AlB3N4 (Pmm2) by PBE+D3(BJ) => maximum distance from B to its first-shell neighbors 1.583 Å